Calculated properties

Task: estimate the DFT-PBEsol result for Ca3La(BO3)3 in Amm2.
Answer: magnetic moment per atom 0.0 Bohr magnetons per atom

Task: estimate the DFT-HSE06 result for BaHgAsH in R3m.
Answer: magnetic moment per atom 0.0 Bohr magnetons per atom

Q: What does DFT-r2SCAN give for Pb(NO3)F in Imm2?
A: The magnetic moment per atom is 0.0 Bohr magnetons per atom.

Q: What does DFT-r2SCAN give for SrAuSb in P63/mmc?
A: The magnetic moment per atom is 0.0 Bohr magnetons per atom.

Q: What does r2SCAN+rVV10 give for ZnSi3P4 in P2/m?
A: The magnetic moment per atom is 0.0 Bohr magnetons per atom.

Q: What does DFT-r2SCAN give for NaTaSi2O7·3H2O in P1?
A: The magnetic moment per atom is 0.0 Bohr magnetons per atom.

Task: estimate the DFT-PBEsol result for Cu2Zn10H in P-3m1.
Answer: magnetic moment per atom 0.0 Bohr magnetons per atom

Q: What does DFT-r2SCAN give for NiP2 in P21/c?
A: The magnetic moment per atom is 0.0 Bohr magnetons per atom.

Task: estimate the DFT-r2SCAN result for Hf5Ga3H in P63/mcm.
Answer: magnetic moment per atom 0.0 Bohr magnetons per atom

Q: What does r2SCAN+rVV10 give for BaAl2TeBr6 in P1?
A: The magnetic moment per atom is 0.0 Bohr magnetons per atom.

Task: estimate the rev-vdW-DF2 result for YSBr in Pmmn.
Answer: magnetic moment per atom 0.0 Bohr magnetons per atom

Q: What does DFT-r2SCAN give for LaOs3Al2 in P6/mmm (remark: the magnetic order is undecided)?
A: The magnetic moment per atom is 0.3 Bohr magnetons per atom.

Q: What does DFT-r2SCAN give for pyrite-type ZnSe2?
A: The magnetic moment per atom is 0.0 Bohr magnetons per atom.

Task: estimate the r2SCAN+rVV10 result for Al(N3)Cl2 in C2/m.
Answer: magnetic moment per atom 0.0 Bohr magnetons per atom

Q: What does DFT-r2SCAN give for AcBiNb2O8 in C2?
A: The magnetic moment per atom is 0.0 Bohr magnetons per atom.

Task: estimate the DFT-r2SCAN result for MgGe2O4 in P2/m.
Answer: magnetic moment per atom 0.0 Bohr magnetons per atom

Task: estimate the DFT-r2SCAN result for NaCuF4 in P4/mbm.
Answer: magnetic moment per atom 0.0 Bohr magnetons per atom

Task: estimate the DFT-r2SCAN result for Cs3Tl4Ca2Cl11 in Imm2.
Answer: magnetic moment per atom 0.0 Bohr magnetons per atom

Q: What does optB86b-vdW give for AuSiP in R3m?
A: The magnetic moment per atom is 0.0 Bohr magnetons per atom.

Task: estimate the r2SCAN+U result for O3-KCrO2.
Answer: magnetic moment per atom 0.0 Bohr magnetons per atom

Q: What does DFT-r2SCAN give for LiB3 in I4/mcm?
A: The magnetic moment per atom is 0.0 Bohr magnetons per atom.

Task: estimate the DFT-r2SCAN result for Tl3TaS4 in I-43m.
Answer: magnetic moment per atom 0.0 Bohr magnetons per atom

Task: estimate the rev-vdW-DF2 result for Mg2Al2Se4S in P-3m1.
Answer: magnetic moment per atom 0.0 Bohr magnetons per atom

Task: estimate the DFT-r2SCAN result for BaCdSbH in Pmn21.
Answer: magnetic moment per atom 0.0 Bohr magnetons per atom